Computed values

Within vdW-DF2, AlTaO₄ [I4̄m2, #119] is found to have a hole mass (harmonic mean over directions) of 2.801 m_e.